Task: estimate the GGA-PBEsol result for intermetallic TiPd₇ in No. 139 (-1.2% (100) biaxial strain).
Answer: density of states within about 0.2 eV of the Fermi level 0.875 states/eV per atom, energy relative to the unstrained cell 2.739 meV/atom and mean in-plane stress, positive in tension -2.473 GPa

Task: estimate the GGA-PBEsol result for calcium magnesium selenide (CaMgSe₂) in No. 166.
Answer: energy of formation -1.64 eV/atom

Q: What does GGA-PBEsol give for intermetallic TiTa₄Mo in No. 12 (uniaxial [100] strain of +0.75%)?
A: The lowest optical phonon at the zone centre (negative if imaginary) is 102.1 cm⁻¹.

Task: estimate the GGA-PBEsol result for MgZn3Se2Te2 in Pm.
Answer: hole mass (harmonic mean over directions) 0.222 m_e, shear modulus (Hill average) 21.67 GPa, Young's modulus (Hill average) 57.04 GPa, Poisson's ratio (Hill average) 0.316 and longitudinal speed of sound in a polycrystal 4.000 km/s